DFT results

[HSE06 on r²SCAN+rVV10 geometries] a free-standing (010) film of 6 cation layers cut from polar orthorhombic (Pmn21) HfO2, indexed on a 3.4 × 5.1 × 3.8 Å cell, with 2 H2O taken up on each face per 26 Å² cell (remark: not checked against measurements; sensitive to the arrangement of H; the k-mesh can miss a band edge): electron affinity (from the bulk band edge, mean of both faces) = 1.27 eV